Simulation summary

BaIn$_{2}$O$_{4}$ (space group Fd-3m, no. 227) by r2SCAN → NN In–O separation 2.22 Å, NN Ba–O separation 2.45 Å
La$_{2}$Cu$_{4}$Zn$_{5}$ (space group Fmmm, no. 69) by r2SCAN → La 5d partial density of states at the Fermi level per eV per La atom 0.98, La 4f partial density of states at the Fermi level per eV per La atom 0.10, Cu 3d partial density of states at the Fermi level per eV per Cu atom 0.081, Zn 3d partial density of states at the Fermi level per eV per Zn atom 0.008
MgRhIrGe (space group F-43m, no. 216) by r2SCAN → ε′(633 nm) 4.5, ε″(633 nm) 19
La$_{6}$ScZn$_{2}$ (space group C2/m, no. 12) by r2SCAN → 5d orbital population per La atom (occupied states) 2.5, mean energy of the filled lanthanum 5d states measured from the Fermi level -1.04 eV, 4f orbital population per La atom (occupied states) 0.1, mean energy of the filled lanthanum 4f states measured from the Fermi level -0.69 eV, 3d orbital population per Sc atom (occupied states) 1.7, mean energy of the filled scandium 3d states measured from the Fermi level -1.02 eV
La2IrZn16 (space group R3m) by r2SCAN → theoretical band-gap energy (incl. SOC) 0.00 eV
Ca$_{2}$MnInO$_{5}$ (space group P2$_{1}$, no. 4) by r2SCAN+U → electron effective mass m$_{n}$* (density of states) 1.9 mₑ, effective conduction band density of states (300 K) 6.5e+19 cm⁻³, energy offset of the next same-spin conduction band 0.06 eV, valence-band hole effective mass 4.9 mₑ, density-of-states mass m$_{d}$* for holes 16 mₑ, N$_{V}$ (300 K) 1.7e+21 cm⁻³
La$_{6}$CoIn$_{2}$C (space group R-3, no. 148) by r2SCAN → cell volume per atom 30 Å³/atom
V$_{4}$Mo$_{3}$Ir (space group P4/mmm, no. 123) by r2SCAN → unscreened Drude ħω_p 5.17 eV, smallest principal Drude plasma energy ħω_p 5.08 eV, ħω of the lowest plasmon 11.33 eV, localized surface plasmon resonance quality factor −ε$_{1}$/ε$_{2}$ at 633 nm 0.03, α$_{s}$ (opaque sample) 34 %, luminous transmittance of a 10 nm thick film 14 %
Cu5Mn2(PO4)4(OH)2 (space group P-1) by r2SCAN+U → hull distance 1 meV per atom, theoretical density 4.26 g/cm^3
CrRuRh2 (space group Pmm2) by r2SCAN → volume scaling exponent of the magnetic moment 1.64, bulk modulus B 247 GPa
Y$_{2}$ScZn (space group Imm2, no. 44) by r2SCAN → absolute value of the nuclear quadrupole coupling constant of zinc 2.03 MHz, frequency of the uppermost Zn NQR line 0.600 MHz
fcc Ac by r2SCAN → avg. Bader vol. (Ac) 46.2 Å³
TlAg(BF$_{4}$)$_{2}$ (space group R-3, no. 148) by HSE06 → theoretical minimum direct band gap 5.89 eV, theoretical band-gap energy (incl. SOC) 5.65 eV, theoretical spin-orbit-corrected direct band-gap energy 5.70 eV
BaCa$_{2}$Zn (space group I4/mmm, no. 139) by r2SCAN → Ba 5d partial density of states at the Fermi level per eV per Ba atom 1.22, Ca 3d partial density of states at the Fermi level per eV per Ca atom 0.57, Zn 3d partial density of states at the Fermi level per eV per Zn atom 0.006
RbLiZnPo$_{2}$ (space group I-4m2, no. 119) by r2SCAN+rVV10 shifted to the HSE06 gap → static index of refraction (electronic only) 2.66, ε$_{∞}$ 7.08, n(589 nm) 3.02, birefringence in the long-wavelength limit 0.016, birefringence at 589 nm 0.081, optical absorption edge at 1 μm⁻¹ (direct transitions only) 1.50 eV
SrCu$_{2}$Te$_{2}$ (space group P-3m1, no. 164) by r2SCAN+rVV10 → 3d orbital population per Cu atom (occupied states) 9.9, copper 3d band centre (filled states only, valence band top at zero) -2.51 eV, 5s orbital population per Te atom (occupied states) 1.8, tellurium 5s band centre (filled states only, valence band top at zero) -11.93 eV, 5p orbital population per Te atom (occupied states) 5.1, tellurium 5p band centre (filled states only, valence band top at zero) -3.55 eV
Ca2Ag2In3 (space group C2/m) by r2SCAN → unscreened Drude ħω_p 4.69 eV, smallest principal Drude plasma energy ħω_p 4.33 eV, ħω of the lowest plasmon 10.81 eV, localized surface plasmon resonance quality factor −ε$_{1}$/ε$_{2}$ at 633 nm 0.64, α$_{s}$ (opaque sample) 32 %, luminous transmittance of a 10 nm thick film 27 %
ZrRh5In2 (space group I4/mmm) by r2SCAN → theoretical energy band gap 0.0 eV
LaIrZn$_{11}$ (space group C2/m, no. 12) by r2SCAN → ρ × λ (worst axis) 26.1 ×10⁻¹⁶ Ω m²
Sr$_{2}$CaRh$_{2}$ (space group Immm, no. 71) by r2SCAN → DOS at E$_{F}$ 0.44 per eV per atom
KAlO2 (space group Fd-3m) by r2SCAN → 3p orbital population per K atom (occupied states) 6.0, potassium 3p band centre (filled states only, valence band top at zero) -13.51 eV, 3p orbital population per Al atom (occupied states) 0.8, aluminum 3p band centre (filled states only, valence band top at zero) -2.92 eV, 2p orbital population per O atom (occupied states) 5.3, oxygen 2p band centre (filled states only, valence band top at zero) -2.02 eV
LaHfZrN$_{3}$ (space group P2$_{1}$/m, no. 11) by r2SCAN → interband ε$_{2}$ at 0.5 eV 34, interband ε$_{2}$ at 0.75 eV 29, interband ε$_{2}$ at 1 eV 19, interband ε$_{2}$ at 1.25 eV 17, interband ε$_{2}$ at 1.5 eV 13, interband ε$_{2}$ at 2 eV 5.1
BaAu11Ge (space group C2/m) by r2SCAN → absolute value of the nuclear quadrupole coupling constant of germanium 47.2 MHz, frequency of the uppermost Ge NQR line 7.82 MHz
SrY$_{3}$S$_{4}$ (space group Cmmm, no. 65) by r2SCAN → formation energy per atom -2.3 eV/atom